First-principles data

formula & space group & case & theory & density of states within about 0.2 eV of the Fermi level [states/eV per atom] \\
\hline
BaCaSnBiO6 & F-43m & at 6 GPa & OFR2 & 0.102 \\